First-principles data

antipolar orthorhombic (Pbca) ZrO2 with Gd on 12.5% of the cation sites and compensating vacancies on 3.12% of the O sites, clamped to the polar phase's (111) plane at -2% biaxial strain, in its own lowest orientation, one quasi-random Zr28Gd4O62 cell by r2SCAN+rVV10 => volume per cation 34.04 Å^3, average in-plane stress (positive = tensile, negative = compressive) -5.5 GPa
non-polar orthorhombic (Pbcn) Hf0.5Zr0.5O2 with Al on 6.25% of the cation sites and H on 3.12% of the anion sites, stress-free, one quasi-random Hf15Zr15Al2O62H2 cell by r2SCAN+rVV10 => volume per cation 35.90 Å^3